Calculated properties

When Lu6CoBr10 in P-1 is calculated with r²SCAN+rVV10, the formation energy is -1.67 eV/atom.

When Ca₂Ir₃ZnSi₄ in P4̄m2, No. 115 is calculated with DFT (r2SCAN), the formation energy is -0.77 eV/atom.

When Cu₃MgScSe₄ in P4̄3m, No. 215 is calculated with DFT (r2SCAN), the formation energy is -0.86 eV/atom.

When Rb₂SnI₃Br in Immm, No. 71 is calculated with r²SCAN+rVV10, the formation energy is -1.25 eV/atom.